Simulation summary

BaPdCuAl [R3m] / DFT (r2SCAN) / mean Bader basin volume (Ba) 30.0 Å³ / mean Bader basin volume (Pd) 28.9 Å³ / mean Bader basin volume (Cu) 21.5 Å³ / mean Bader basin volume (Al) 14.2 Å³
SrPb2SnBr8 [P2/m] / r²SCAN+rVV10 / mean Bader basin volume (Sr) 19.7 Å³ / mean Bader basin volume (Pb) 25.4 Å³ / mean Bader basin volume (Sn) 23.5 Å³ / mean Bader basin volume (Br) 41.3 Å³
beta-sodium disulfide / DFT (r2SCAN) / mean Bader basin volume (Na) 9.5 Å³ / mean Bader basin volume (S) 34.4 Å³
Na3Ca2SbO6 [Fddd] / DFT (r2SCAN) / mean Bader basin volume (Na) 8.3 Å³ / mean Bader basin volume (Ca) 11.5 Å³ / mean Bader basin volume (Sb) 9.4 Å³ / mean Bader basin volume (O) 16.1 Å³
Mg6Rh2Pd [P-3m1] / DFT (r2SCAN) / mean Bader basin volume (Mg) 6.4 Å³ / mean Bader basin volume (Rh) 41.9 Å³ / mean Bader basin volume (Pd) 28.0 Å³
Sr2VCl6 [P21/c] / r²SCAN+U+rVV10 / mean Bader basin volume (Sr) 18.2 Å³ / mean Bader basin volume (V) 11.1 Å³ / mean Bader basin volume (Cl) 29.1 Å³
LaScSb [I4/mmm] / r²SCAN+rVV10 / mean Bader basin volume (La) 27.4 Å³ / mean Bader basin volume (Sc) 17.9 Å³ / mean Bader basin volume (Sb) 40.7 Å³
RbSb2(PO4)(SO4)2 [P-1] / DFT (r2SCAN) / mean Bader basin volume (Rb) 26.5 Å³ / mean Bader basin volume (Sb) 17.8 Å³ / mean Bader basin volume (P) 2.7 Å³ / mean Bader basin volume (S) 3.6 Å³ / mean Bader basin volume (O) 15.9 Å³
Cs3VBr7 [P4/mbm] / r²SCAN+U+rVV10 / mean Bader basin volume (Cs) 39.4 Å³ / mean Bader basin volume (V) 9.2 Å³ / mean Bader basin volume (Br) 38.8 Å³
C4H4N4Cl2 [P21/c] / r²SCAN+rVV10 / mean Bader basin volume (C) 6.6 Å³ / mean Bader basin volume (H) 3.2 Å³ / mean Bader basin volume (N) 15.8 Å³ / mean Bader basin volume (Cl) 28.0 Å³
HoPdTl [P-62m] / DFT (r2SCAN) / mean Bader basin volume (Ho) 16.8 Å³ / mean Bader basin volume (Pd) 23.1 Å³ / mean Bader basin volume (Tl) 25.3 Å³
potassium magnesium phosphate [P21/c] / DFT (r2SCAN) / mean Bader basin volume (K) 20.7 Å³ / mean Bader basin volume (Mg) 5.1 Å³ / mean Bader basin volume (P) 2.8 Å³ / mean Bader basin volume (O) 18.4 Å³
La2Pd2O5 [P42/m] / DFT (r2SCAN) / mean Bader basin volume (La) 17.5 Å³ / mean Bader basin volume (Pd) 16.1 Å³ / mean Bader basin volume (O) 11.9 Å³
Ca3ZnGe3 [C2/m] / DFT (r2SCAN) / mean Bader basin volume (Ca) 14.9 Å³ / mean Bader basin volume (Zn) 19.2 Å³ / mean Bader basin volume (Ge) 32.0 Å³
Ca3Ag6In5 [Immm] / DFT (r2SCAN) / mean Bader basin volume (Ca) 15.4 Å³ / mean Bader basin volume (Ag) 23.7 Å³ / mean Bader basin volume (In) 26.8 Å³
Sr3Ga8Ti3O20 [P-1] / r²SCAN+U / mean Bader basin volume (Sr) 18.5 Å³ / mean Bader basin volume (Ga) 8.8 Å³ / mean Bader basin volume (Ti) 7.6 Å³ / mean Bader basin volume (O) 15.0 Å³
CsNaNpTe3 [P21/m] / r²SCAN+rVV10 / mean Bader basin volume (Cs) 41.8 Å³ / mean Bader basin volume (Na) 10.2 Å³ / mean Bader basin volume (Np) 23.0 Å³ / mean Bader basin volume (Te) 52.2 Å³
Ta3S4 [C2/m] / DFT (r2SCAN) / mean Bader basin volume (Ta) 13.5 Å³ / mean Bader basin volume (S) 20.4 Å³
BaCaAu4In2 [R-3m] / DFT (r2SCAN) / mean Bader basin volume (Ba) 27.8 Å³ / mean Bader basin volume (Ca) 13.5 Å³ / mean Bader basin volume (Au) 28.8 Å³ / mean Bader basin volume (In) 21.9 Å³
ThNbC2 [Pnma] / DFT (r2SCAN) / mean Bader basin volume (Th) 19.3 Å³ / mean Bader basin volume (Nb) 12.6 Å³ / mean Bader basin volume (C) 14.2 Å³
NbPd2Zn3 [P4/mmm] / DFT (r2SCAN) / mean Bader basin volume (Nb) 16.5 Å³ / mean Bader basin volume (Pd) 16.6 Å³ / mean Bader basin volume (Zn) 12.6 Å³
Ti4ZnC3 [P63/mmc] / DFT (r2SCAN) / mean Bader basin volume (Ti) 8.9 Å³ / mean Bader basin volume (Zn) 21.8 Å³ / mean Bader basin volume (C) 12.8 Å³
NiPt5Zn6 [P2/m] / DFT (r2SCAN) / mean Bader basin volume (Ni) 12.2 Å³ / mean Bader basin volume (Pt) 18.3 Å³ / mean Bader basin volume (Zn) 10.3 Å³
Ti2Se3 [R-3] / DFT (r2SCAN) / mean Bader basin volume (Ti) 10.2 Å³ / mean Bader basin volume (Se) 27.4 Å³
BaAgIn2Ge [Imm2] / DFT (r2SCAN) / mean Bader basin volume (Ba) 28.0 Å³ / mean Bader basin volume (Ag) 24.5 Å³ / mean Bader basin volume (In) 26.2 Å³ / mean Bader basin volume (Ge) 26.8 Å³
CsK4Br5 [Immm] / r²SCAN+rVV10 / mean Bader basin volume (Cs) 38.4 Å³ / mean Bader basin volume (K) 22.7 Å³ / mean Bader basin volume (Br) 48.7 Å³
ErMn2 [Cmcm] / DFT (r2SCAN) / mean Bader basin volume (Er) 17.8 Å³ / mean Bader basin volume (Mn) 20.3 Å³
C14H10CdO6 [P2/c] / r²SCAN+rVV10 / mean Bader basin volume (Cd) 15.1 Å³ / mean Bader basin volume (H) 5.3 Å³ / mean Bader basin volume (C) 9.8 Å³ / mean Bader basin volume (O) 16.3 Å³
Cu2UI8 [C2/m] / r²SCAN+rVV10 / mean Bader basin volume (Cu) 15.8 Å³ / mean Bader basin volume (U) 21.8 Å³ / mean Bader basin volume (I) 46.4 Å³
LaY2Al2 [P4/mbm] / DFT (r2SCAN) / mean Bader basin volume (La) 31.3 Å³ / mean Bader basin volume (Y) 19.7 Å³ / mean Bader basin volume (Al) 32.8 Å³
ThPo2Cl2 [C2/m] / r²SCAN+rVV10 / mean Bader basin volume (Th) 21.9 Å³ / mean Bader basin volume (Po) 41.7 Å³ / mean Bader basin volume (Cl) 31.2 Å³
C13H10NO2P [C2] / r²SCAN+rVV10 / mean Bader basin volume (C) 11.5 Å³ / mean Bader basin volume (H) 6.1 Å³ / mean Bader basin volume (P) 4.7 Å³ / mean Bader basin volume (O) 19.4 Å³ / mean Bader basin volume (N) 15.7 Å³